DFT results

When a Xe atom (bonded to 2 F) of intact adsorbed XeF2 on pristine (001) facet of m-HfO2 (θ = 0.95 nm⁻²) is calculated with r2SCAN on r2SCAN+rVV10 geometries (remark: the surface is metastable, as it has a lower form; at best metastable, as a reacted form is lower; less sure, as electrons probably drifted into a level that the hole pulls down), the Bader charge of Xe (with the core hole, counting its charge) is 1.46 e and the adsorbate's gain of Bader electrons with the core hole (which overstates the charge transfer) is 0.56.